formula, case, method, calculated band gap [eV]
InBiSe₃, "isolated sheet, +2.4% in-plane uniaxial strain perpendicular to the shortest lattice vector", DFT-LDA, 0.7